PBEsol run on PdAuAg4 in C2/m, No. 12, (100) face, 4.3 Å thin film finished: average DOS within approximately ±0.2 eV of the Fermi level = 0.312 states/eV per atom
r2SCAN run on SrMnAsO6 in P312, No. 149, neutral O_i center, 27-site supercell (remark: doubtful: the run may have ended in a false, metastable or unconverged electronic or spin state) finished: average DOS within approximately ±0.4 eV of the Fermi level = 0.262 states/eV per atom, spin polarization near the Fermi level = 81.97 %, net μ_spin per cell = 8 μB, highest spin moment of any atom = 2.428 μB
PBEsol run on MgZn5O6 in C2/m, No. 12 finished: θ_D from the mean sound velocity = 532.8 K
optB86b-vdW run on MgHfPd2 in Cmmm, No. 65 finished: average DOS within approximately ±0.4 eV of the Fermi level = 0.600 states/eV per atom
LDA run on SnGe2 in Imma, (001) surface, 12.0 Å film, hydrogen-capped finished: computed bandgap energy = 0.00 eV
PBEsol run on Ti5Ru8Al3 in P2/m, No. 10 finished: average DOS within approximately ±0.4 eV of the Fermi level = 0.460 states/eV per atom
r2SCAN run on ordered MoS0.5SeTe0.5, sheet (remark: doubtful) finished: electron affinity χ = 3.64 eV
r2SCAN+D3(BJ) run on ScCu9In2 in C2/m, No. 12, neutral V_Cu center (site 1 of 3), 36-site supercell finished: average DOS within approximately ±0.4 eV of the Fermi level = 0.462 states/eV per atom
r2SCAN run on ZrPdNiSn in F-43m, No. 216, neutral V_Zr center, 32-site supercell finished: average outward breathing displacement of the defect's nearest neighbours = 0.122 angstrom, maximum host-atom displacement = 0.171 angstrom
PBEsol run on ScAlTiO5 in Cmc21, Cl substituting for O (site 1 of 5), 1 in 30 finished: computed largest energy gap near the Fermi level = 3.243 eV, computed E_gap (HOMO-LUMO) = 0.000 eV
HSE06 run on EuAgCuGe2 in F222, No. 22 finished: average DOS within approximately ±0.4 eV of the Fermi level = 0.302 states/eV per atom, spin polarization near the Fermi level = 8.04 %, highest spin moment of any atom = 6.938 μB
r2SCAN run on TiTa5Al2C4 in P-3m1, neutral C vacancy (next to 3 Ta and 3 Ti), 48-atom cell finished: average outward breathing displacement of the defect's nearest neighbours = 0.055 angstrom, maximum host-atom displacement = 0.083 angstrom
HISS run on Ba2CN2Br2 in C2/m, No. 12 finished: computed largest energy gap near the Fermi level = 5.520 eV, computed E_gap (HOMO-LUMO) = 5.520 eV
PBEsol run on La2ScTiO6 in P21/c, No. 14, (010) face, 8.5 Å thin film finished: net magnetic moment μ = 0.10 μB/atom
PBEsol run on CsCu3S2 in P-3m1, No. 164, Se_S center, 1/12 substitution finished: energy of substitution = 0.40 eV
r2SCAN run on Pd7Ag in Fm-3m finished: unit-cell parameter a = 7.872 angstrom
PBEsol run on plutonium(III) oxide in P-3m1, No. 164, (10-11) face, 8.5 Å thin film (remark: doubtful) finished: vacuum work function = 2.27 eV
r2SCAN+D3(BJ)-ATM run on In2B2PAs3 in Cm, No. 8, (010) face, 3.7 Å thin film finished: computed minimum direct band gap = 1.467 eV
optB88-vdW run on Pt2AgGa2 in P4/mbm, (100) surface, 7.4 Å film (remark: doubtful: it includes the strain energy of another functional's geometry) finished: surface energy = 1.42 J/m2
HSE06 run on Ba2TaO4 in I4/mmm, No. 139, neutral V_Ba center, supercell size: 35 atoms, reference: pure elements (remark: doubtful: it includes the strain energy of another functional's geometry) finished: formation energy E_f = -0.27 eV
GAM run on ordered Sc0.2Al0.8N in Immm, No. 71 finished: average volume per atom = 9.1 Å3/atom
rVV10 run on ordered W0.2Mo0.8S0.8Se1.2 in Cm, No. 8, sheet, 1L finished: hole conductivity effective mass (directional harmonic mean) = 0.616 mₑ
r2SCAN run on YPt2Pd3 in R-3m, No. 166 finished: unit-cell parameter a = 5.659 angstrom, c-axis lattice parameter = 21.34 angstrom, density = 13.44 g/cc, average nearest-neighbor distance = 2.804 angstrom, closest atom–atom distance = 2.778 angstrom
r2SCAN+rVV10 run on InGa3Al2P6 in C222, No. 21, Mg_Al center, 1/4 substitution finished: computed largest energy gap near the Fermi level = 1.774 eV, computed E_gap (HOMO-LUMO) = 0.000 eV